compound; symmetry; functional; result
Sr2ScPd7P3; No. 119; DFT-r2SCAN; "average net Bader charge per Sr atom 1.41 e; average net Bader charge per Sc atom 1.68 e; average net Bader charge per Pd atom -0.42 e; average net Bader charge per P atom -0.51 e"
C10H8Br2CuI2N2; No. 15; r²SCAN+rVV10; "average net Bader charge per N atom -1.32 e; average net Bader charge per H atom 0.10 e; average net Bader charge per Cu atom 0.92 e; average net Bader charge per C atom 0.17 e; average net Bader charge per I atom 0.18 e; average net Bader charge per Br atom -0.56 e"
Y2Cu3Zn; Fmmm; DFT-r2SCAN; "average net Bader charge per Y atom 1.69 e; average net Bader charge per Cu atom -0.89 e; average net Bader charge per Zn atom -0.71 e"
SrGaZr2N4; No. 63; DFT-r2SCAN; "average net Bader charge per Sr atom 1.49 e; average net Bader charge per Ga atom 1.50 e; average net Bader charge per Zr atom 2.16 e; average net Bader charge per N atom -1.82 e"
C6H8N2O; P21/c; r²SCAN+rVV10; "average net Bader charge per C atom 0.33 e; average net Bader charge per H atom 0.23 e; average net Bader charge per O atom -1.19 e; average net Bader charge per N atom -1.32 e"
double perovskite Sr2LaBiO6; -; DFT-r2SCAN; "average net Bader charge per Sr atom 1.62 e; average net Bader charge per La atom 2.11 e; average net Bader charge per Bi atom 2.57 e; average net Bader charge per O atom -1.32 e"
Mg2Rh5SnSi2; P4/mbm; DFT-r2SCAN; "average net Bader charge per Mg atom 1.65 e; average net Bader charge per Rh atom -1.09 e; average net Bader charge per Sn atom 0.54 e; average net Bader charge per Si atom 0.81 e"
HfCo4Ir; No. 216; DFT-r2SCAN; "average net Bader charge per Hf atom 1.71 e; average net Bader charge per Co atom -0.15 e; average net Bader charge per Ir atom -1.12 e"
ZnNiAs2O7; P21/c; r²SCAN+U; "average net Bader charge per Zn atom 1.46 e; average net Bader charge per Ni atom 1.42 e; average net Bader charge per As atom 2.87 e; average net Bader charge per O atom -1.23 e"
Cs2Ho2PuSe6; C2/m; r²SCAN+rVV10; "average net Bader charge per Cs atom 0.80 e; average net Bader charge per Ho atom 1.89 e; average net Bader charge per Pu atom 1.85 e; average net Bader charge per Se atom -1.21 e"
HfTi2PtN; No. 123; DFT-r2SCAN; "average net Bader charge per Hf atom 1.78 e; average net Bader charge per Ti atom 1.47 e; average net Bader charge per Pt atom -2.70 e; average net Bader charge per N atom -2.03 e"
Ru(TeO3)2; No. 14; DFT-r2SCAN; "average net Bader charge per Ru atom 1.92 e; average net Bader charge per Te atom 2.37 e; average net Bader charge per O atom -1.11 e"
CdBiSb; No. 12; r²SCAN+rVV10; "average net Bader charge per Cd atom 0.16 e; average net Bader charge per Bi atom 0.11 e; average net Bader charge per Sb atom -0.27 e"
Na3AlSb2; No. 72; r²SCAN+rVV10; "average net Bader charge per Na atom 0.81 e; average net Bader charge per Al atom 1.60 e; average net Bader charge per Sb atom -2.02 e"
CoPdO4; P21/c; r²SCAN+U; "average net Bader charge per Co atom 1.64 e; average net Bader charge per Pd atom 1.63 e; average net Bader charge per O atom -0.82 e"
RbKCoBr4; No. 11; r²SCAN+U+rVV10; "average net Bader charge per Rb atom 0.86 e; average net Bader charge per K atom 0.85 e; average net Bader charge per Co atom 1.06 e; average net Bader charge per Br atom -0.69 e"
Cs3K2AuSb2; No. 166; r²SCAN+rVV10; "average net Bader charge per Cs atom 0.68 e; average net Bader charge per K atom 0.73 e; average net Bader charge per Au atom -0.80 e; average net Bader charge per Sb atom -1.35 e"
MoFe2Ni; No. 123; DFT-r2SCAN; "average net Bader charge per Mo atom 0.51 e; average net Bader charge per Fe atom -0.02 e; average net Bader charge per Ni atom -0.47 e"
Hf2Ta2Rh; No. 139; DFT-r2SCAN; "average net Bader charge per Hf atom 1.19 e; average net Bader charge per Ta atom -0.36 e; average net Bader charge per Rh atom -1.65 e"
Hf6Fe5Rh; No. 71; DFT-r2SCAN; "average net Bader charge per Hf atom 1.33 e; average net Bader charge per Fe atom -1.23 e; average net Bader charge per Rh atom -1.83 e"
Gd2Zn6Ge3; No. 189; DFT-r2SCAN; "average net Bader charge per Gd atom 1.51 e; average net Bader charge per Zn atom 0.02 e; average net Bader charge per Ge atom -1.06 e"
Cu4Ti7S16; No. 160; DFT-r2SCAN; "average net Bader charge per Cu atom 0.65 e; average net Bader charge per Ti atom 1.85 e; average net Bader charge per S atom -0.97 e"
K3AcPu2O9; No. 5; r²SCAN+U; "average net Bader charge per K atom 0.86 e; average net Bader charge per Ac atom 2.29 e; average net Bader charge per Pu atom 2.68 e; average net Bader charge per O atom -1.14 e"
Bi3SbTe6; No. 11; r²SCAN+rVV10; "average net Bader charge per Bi atom 0.78 e; average net Bader charge per Sb atom 0.59 e; average net Bader charge per Te atom -0.49 e"